First-principles data

According to HSE06, a germanium-on-oxygen substitution (GeO) (next to 6 Ba) in tetragonal tribarium silicate (Ba3SiO5) (I4/mcm, no. 140) (1-in-20 replacement) has a M_tot per cell of 2 μB and a largest on-site spin moment of 1.004 μB.

According to PBEsol, a bromine-on-phosphorus substitution (BrP) in zincblende boron phosphide (1-in-27 replacement) (remark: doubtful) has a M_tot per cell of 0.212 μB and a largest on-site spin moment of 0.007 μB.

At the LDA level, Ta substituting for Hf in a sheet of HfSHBr (1 in 9) shows a M_tot per cell of 1 μB and a largest on-site spin moment of 0.464 μB.

According to r²SCAN, a cesium-on-barium substitution (CsBa) (10-fold site) in hexagonal Al5Ba4 (P6_3/mmc, no. 194) (1-in-16 replacement) (remark: doubtful: the run may have ended in a false, metastable or unconverged electronic or spin state) has a M_tot per cell of 0.124 μB.

At the LDA level, a barium-on-potassium substitution (BaK) in vacancy-ordered double perovskite potassium hexachlorotitanate (1-in-8 replacement) shows a M_tot per cell of 1 μB and a largest on-site spin moment of 0.231 μB.

At the PBEsol+SOC level, a tungsten-on-cadmium substitution (WCd) in tetragonal cadmium indate (CdIn2O4) (I4_1/amd, no. 141) (1-in-4 replacement) (remark: doubtful: the moment doesn't fit the electron count, so bands are partly filled on this k-mesh) shows a M_tot per cell of 1.818 μB, a largest on-site spin moment of 1.246 μB and a maximum absolute m_orb over all atomic sites of 0.289 μB.

At the PBEsol level, a neutral vacancy on the chromium sublattice (VCr) in tetragonal Al4Cr2Zr (I4/mmm, no. 139) (28-atom host supercell) (remark: doubtful) shows a M_tot per cell of 0.020 μB and a largest on-site spin moment of 1.275 μB.

According to LDA, a neutral vacancy on the sodium sublattice (VNa) in α-sodium alanate (60-atom host supercell) has a M_tot per cell of 0.936 μB and a largest on-site spin moment of 0.020 μB.